Calculated properties

Pb4SSe2Te in P4/mmm | PET-MAD-S 1.6 (machine-learned potential) | elastic stiffness constant C44 9.47 GPa | Voigt-Reuss-Hill Poisson ratio ν_VRH 0.304 | v_L (polycrystal) 3.047 km s⁻¹ | transverse wave speed c_T in a polycrystalline solid 1.617 km s⁻¹ | θ_D from the mean sound velocity 172.4 K
BaScCu2Ge2 in P-3m1 | PET-OMat-S (machine-learned potential) | elastic stiffness constant C44 31.87 GPa | Voigt-Reuss-Hill Poisson ratio ν_VRH 0.237 | v_L (polycrystal) 4.534 km s⁻¹ | transverse wave speed c_T in a polycrystalline solid 2.662 km s⁻¹ | θ_D from the mean sound velocity 318.1 K
Zn6SSe5 in P3m1 | Stillinger-Weber (force field) | elastic stiffness constant C44 28.60 GPa | Voigt-Reuss-Hill Poisson ratio ν_VRH 0.314 | v_L (polycrystal) 4.610 km s⁻¹ | transverse wave speed c_T in a polycrystalline solid 2.402 km s⁻¹ | θ_D from the mean sound velocity 284.2 K
AlPS4 (aluminum thiophosphate) in I-4 | PET-OMAD-S (machine-learned potential) | elastic stiffness constant C44 26.06 GPa | Voigt-Reuss-Hill Poisson ratio ν_VRH 0.231 | v_L (polycrystal) 4.373 km s⁻¹ | transverse wave speed c_T in a polycrystalline solid 2.585 km s⁻¹ | θ_D from the mean sound velocity 304.3 K
SnIn2SrO6 in R-3 | MACE-MPA-0+D3(BJ) (machine-learned potential) | elastic stiffness constant C44 29.94 GPa | Voigt-Reuss-Hill Poisson ratio ν_VRH 0.284 | v_L (polycrystal) 5.202 km s⁻¹ | transverse wave speed c_T in a polycrystalline solid 2.859 km s⁻¹ | θ_D from the mean sound velocity 378.3 K
V3N2 in R-3c | MACE-MPA-0 (machine-learned potential) | elastic stiffness constant C44 132.8 GPa | Voigt-Reuss-Hill Poisson ratio ν_VRH 0.321 | v_L (polycrystal) 8.011 km s⁻¹ | transverse wave speed c_T in a polycrystalline solid 4.112 km s⁻¹ | θ_D from the mean sound velocity 642.2 K
GaCuMg4 in I422 | PET-OMat-S (machine-learned potential) | elastic stiffness constant C44 27.35 GPa | Voigt-Reuss-Hill Poisson ratio ν_VRH 0.338 | v_L (polycrystal) 4.871 km s⁻¹ | transverse wave speed c_T in a polycrystalline solid 2.410 km s⁻¹ | θ_D from the mean sound velocity 300.6 K
ordered HgS0.6Te0.4 in R3m | Stillinger-Weber (force field) | elastic stiffness constant C44 16.81 GPa | Voigt-Reuss-Hill Poisson ratio ν_VRH 0.359 | v_L (polycrystal) 3.064 km s⁻¹ | transverse wave speed c_T in a polycrystalline solid 1.436 km s⁻¹ | θ_D from the mean sound velocity 158.2 K
Zn2Ba2AsSbF2 in P4mm | DFT-PBEsol | elastic stiffness constant C44 22.97 GPa | Voigt-Reuss-Hill Poisson ratio ν_VRH 0.300 | v_L (polycrystal) 3.691 km s⁻¹ | transverse wave speed c_T in a polycrystalline solid 1.972 km s⁻¹ | θ_D from the mean sound velocity 234.1 K
Rh3CaSiGe in P-6m2 | DFT-PBEsol | elastic stiffness constant C44 91.29 GPa | direction-averaged ω_p 5.095 eV | ab-plane unscreened plasma frequency 2.975 eV | Drude plasma energy ħω_p along the c axis 7.757 eV | mean ρ_0 × λ over crystal directions 13.77 10⁻¹⁶ Ω m² | bulk resistivity × MFP, basal plane 31.57 10⁻¹⁶ Ω m²
SrSbO3 in R-3 | SevenNet-l3i5 (machine-learned potential) (remark: doubtful: the cell is unstable against strain in DFT) | elastic stiffness constant C44 34.49 GPa | Voigt-Reuss-Hill Poisson ratio ν_VRH 0.344 | v_L (polycrystal) 5.500 km s⁻¹ | transverse wave speed c_T in a polycrystalline solid 2.682 km s⁻¹ | θ_D from the mean sound velocity 365.4 K
BaO (barium monoxide) in P63/mmc | PET-OMAD-S (machine-learned potential) | elastic stiffness constant C44 25.61 GPa | Voigt-Reuss-Hill Poisson ratio ν_VRH 0.376; vs lab value: BaO (rock salt, Fm-3m): Poisson's ratio 0.287 (296 K, adiabatic, Hill average of single-crystal constants, ultrasonic pulse)
Zn3S2Te in I-4m2 | Stillinger-Weber (force field) | elastic stiffness constant C44 26.63 GPa | Voigt-Reuss-Hill Poisson ratio ν_VRH 0.354 | v_L (polycrystal) 5.229 km s⁻¹ | transverse wave speed c_T in a polycrystalline solid 2.484 km s⁻¹ | θ_D from the mean sound velocity 293.4 K
PdScAs in F-43m | DFT (LDA) | elastic stiffness constant C44 64.13 GPa | Voigt-Reuss-Hill Poisson ratio ν_VRH 0.340 | v_L (polycrystal) 5.253 km s⁻¹ | transverse wave speed c_T in a polycrystalline solid 2.587 km s⁻¹ | θ_D from the mean sound velocity 330.1 K
LaAgSi in I41md | MACE-MPA-0 (machine-learned potential) | elastic stiffness constant C44 29.74 GPa | Voigt-Reuss-Hill Poisson ratio ν_VRH 0.288 | v_L (polycrystal) 4.032 km s⁻¹ | transverse wave speed c_T in a polycrystalline solid 2.200 km s⁻¹ | θ_D from the mean sound velocity 252.7 K
As2CuO4 in P4/ncc | SevenNet-0 (machine-learned potential) (remark: not the ground state) | elastic stiffness constant C44 9.02 GPa | Voigt-Reuss-Hill Poisson ratio ν_VRH 0.358
Sb6WO12 in R-3 | MACE-MPA-0 (machine-learned potential) | elastic stiffness constant C44 13.85 GPa | highest Gamma-point phonon wavenumber of the calculated cell 807.6 cm-1 | Voigt-Reuss-Hill Poisson ratio ν_VRH 0.233 | v_L (polycrystal) 2.514 km s⁻¹ | transverse wave speed c_T in a polycrystalline solid 1.484 km s⁻¹ | θ_D from the mean sound velocity 188.3 K
VTa2Si2 in P4/mbm | PET-OMAD-S (machine-learned potential) | elastic stiffness constant C44 135.8 GPa | Voigt-Reuss-Hill Poisson ratio ν_VRH 0.273 | v_L (polycrystal) 5.677 km s⁻¹ | transverse wave speed c_T in a polycrystalline solid 3.172 km s⁻¹ | θ_D from the mean sound velocity 429.7 K
Fe4Sn3 in I4/mmm | PET-OMat-S (machine-learned potential) (remark: doubtful: the cell is unstable against strain in DFT) | elastic stiffness constant C44 2.85 GPa | Voigt-Reuss-Hill Poisson ratio ν_VRH 0.363
V2Nb2TiN5 in P3m1 | PET-OMAD-S (machine-learned potential) | elastic stiffness constant C44 182.3 GPa | Voigt-Reuss-Hill Poisson ratio ν_VRH 0.219 | v_L (polycrystal) 8.936 km s⁻¹ | transverse wave speed c_T in a polycrystalline solid 5.361 km s⁻¹ | θ_D from the mean sound velocity 832.4 K
BiNbBaO6 in P312 | PET-MAD-S 1.6+D3(BJ) (machine-learned potential) | elastic stiffness constant C44 30.14 GPa | Voigt-Reuss-Hill Poisson ratio ν_VRH 0.335 | v_L (polycrystal) 4.589 km s⁻¹ | transverse wave speed c_T in a polycrystalline solid 2.288 km s⁻¹ | θ_D from the mean sound velocity 300.6 K
In5N2P2Sb in R3m | PET-OMat-S (machine-learned potential) | elastic stiffness constant C44 20.37 GPa | Voigt-Reuss-Hill Poisson ratio ν_VRH 0.330 | v_L (polycrystal) 4.064 km s⁻¹ | transverse wave speed c_T in a polycrystalline solid 2.049 km s⁻¹ | θ_D from the mean sound velocity 238.4 K
ZnRb2O2 in I4/mmm | SevenNet-0 (machine-learned potential) | elastic stiffness constant C44 9.88 GPa | Voigt-Reuss-Hill Poisson ratio ν_VRH 0.265 | v_L (polycrystal) 3.152 km s⁻¹ | transverse wave speed c_T in a polycrystalline solid 1.782 km s⁻¹ | θ_D from the mean sound velocity 202.8 K
PdS (palladium(II) sulfide) in P42/mmc | PET-OMAD-S (machine-learned potential) | elastic stiffness constant C44 13.53 GPa | highest Gamma-point phonon wavenumber of the calculated cell 412.7 cm-1 | Voigt-Reuss-Hill Poisson ratio ν_VRH 0.420 | v_L (polycrystal) 4.537 km s⁻¹ | transverse wave speed c_T in a polycrystalline solid 1.688 km s⁻¹ | θ_D from the mean sound velocity 216.2 K